Simulation summary

When C10H16ClN [P21] is calculated with r2SCAN+rVV10, the C46 is 1.1 GPa.
We ran DFT-r2SCAN on ZrAuGa2 [P4/mmm] and found that its C11 is 182 GPa, its C12 is 115 GPa, its C13 is 87.5 GPa, its C33 is 191 GPa, its C44 is 60.0 GPa and its C66 is 66.1 GPa.
When La5SnSb4 [I4/m] is calculated with r2SCAN+rVV10, the C11 is 114 GPa, the C12 is 31.8 GPa, the C13 is 18.4 GPa, the C33 is 133 GPa, the C44 is 15.0 GPa and the C66 is 30.1 GPa.
We ran DFT-r2SCAN on Cu6Au [R-3m] (remark: elastically unstable) and found that its C11 is 245 GPa, its C12 is 125 GPa, its C13 is 108 GPa, its C33 is 249 GPa, its C44 is 26.8 GPa and its C14 is 47.9 GPa.
We ran DFT-r2SCAN on Sc3CoP2 [Pnma] and found that its C11 is 216 GPa, its C12 is 85.2 GPa, its C13 is 66.8 GPa, its C22 is 231 GPa, its C23 is 71.2 GPa and its C33 is 164 GPa.
We ran DFT-r2SCAN on Ca2Au3In6 [P-62m] and found that its C11 is 96.5 GPa, its C12 is 51.0 GPa, its C13 is 45.6 GPa, its C33 is 83.5 GPa and its C44 is 14.8 GPa.
When Cu2HgGeTeSe3 [Cm] is calculated with r2SCAN+rVV10, the C11 is 105 GPa, the C12 is 34.8 GPa, the C13 is 53.4 GPa, the C22 is 99.0 GPa, the C23 is 54.5 GPa and the C33 is 78.2 GPa.
We ran DFT-r2SCAN on YSc2Ni4Ge4 [Immm] and found that its C44 is 79.7 GPa, its C55 is 80.9 GPa and its C66 is 92.8 GPa.
We ran DFT-r2SCAN on Ba2SrY2Cu2PtO10 [C2/m] and found that its C46 is 3.7 GPa.
When Ti2AuAl3 [R-3m] is calculated with DFT-r2SCAN, the C11 is 222 GPa, the C12 is 50.1 GPa, the C13 is 88.3 GPa, the C33 is 270 GPa, the C44 is 87.0 GPa and the C14 is -5.9 GPa.
We ran DFT-r2SCAN on Mg8IrCu2 [C2/m] and found that its C44 is 36.8 GPa, its C55 is 15.7 GPa, its C66 is 36.2 GPa, its C15 is -7.7 GPa, its C25 is -2.6 GPa and its C35 is 7.9 GPa.
We ran DFT-r2SCAN on Sr3CuTa2O9 [C2/m] (remark: elastically unstable) and found that its C46 is 82.1 GPa.